DFT results

Zr₁₃Ru₂ intermetallic [P1̄] | r2SCAN | theoretical bandgap energy: 0.0 eV